At the HSE level, Sc3MoO7 (space group C2221) shows an electronic permittivity of 4.86, a refractive index of 2.20, a birefringence of 0.091, a reflectance below the gap of 0.141 and an electronic polarisability of 16.9 Å³ per formula unit.
At the r²SCAN level, Dy3GaO6 (space group Cmc21) shows an electronic permittivity of 3.88, an ionic permittivity of 9.45, a refractive index of 1.97, a birefringence of 0.038, a reflectance below the gap of 0.107 and an electronic polarisability of 15.4 Å³ per formula unit.
At the r²SCAN+U level, CoAlO$_3$ (space group R$\bar{3}$) shows an electronic permittivity of 5.03, an ionic permittivity of 4.79, a refractive index of 2.24, a birefringence of 0.038, a reflectance below the gap of 0.147 and an electronic polarisability of 5.84 Å³ per formula unit.
At the HSE level, Ca$_3$SeO$_6$ (space group R$\bar{3}$) shows an electronic permittivity of 3.18, a refractive index of 1.78, a birefringence of 0.026, a reflectance below the gap of 0.079 and an electronic polarisability of 13.2 Å³ per formula unit.
According to HSE, CrVO4-type VPO4 (space group Cmcm) has an electronic permittivity of 3.46, a refractive index of 1.86, a birefringence of 0.142, a reflectance below the gap of 0.091 and an electronic polarisability of 6.95 Å³ per formula unit.
According to r²SCAN and HSE06, CuSeO$_4$ (copper selenate) (space group Pnma) has an electronic permittivity of 3.36, an ionic permittivity of 4.05, a refractive index of 1.83, a birefringence of 0.025, a reflectance below the gap of 0.086 and an electronic polarisability of 7.82 Å³ per formula unit.
At the HSE level, CaLaMo$_2$O$_8$ (space group I$\bar{4}$) shows an electronic permittivity of 4.20, a refractive index of 2.05, a birefringence of 0.022, a reflectance below the gap of 0.118 and an electronic polarisability of 20.2 Å³ per formula unit.
At the HSE level, Ca$_4$ZnO$_5$ (space group I4) shows an electronic permittivity of 3.56, a refractive index of 1.89, a birefringence of 0.012, a reflectance below the gap of 0.094 and an electronic polarisability of 14.3 Å³ per formula unit.
According to r²SCAN, Sr$_2$Hf$_7$O$_{16}$ (space group R$\bar{3}$) has an electronic permittivity of 4.23, an ionic permittivity of 13.7, a refractive index of 2.06, a birefringence of 0.025, a reflectance below the gap of 0.120 and an electronic polarisability of 38.8 Å³ per formula unit.
At the r²SCAN+U and HSE06 level, MgNiF$_5$ (space group C2/c) shows an electronic permittivity of 2.43, an ionic permittivity of 5.12, a refractive index of 1.56, a birefringence of 0.076, a reflectance below the gap of 0.048 and an electronic polarisability of 6.19 Å³ per formula unit.
According to HSE, ZnMnF$_6$ (space group R$\bar{3}$) has an electronic permittivity of 2.71, a refractive index of 1.65, a birefringence of 0.023, a reflectance below the gap of 0.060 and an electronic polarisability of 8.12 Å³ per formula unit.
At the HSE level, W2SeS3 (space group Pm) shows an electronic permittivity of 10.6, a refractive index of 3.25, a birefringence of 1.295, a reflectance below the gap of 0.281 and an electronic polarisability of 20.5 Å³ per formula unit.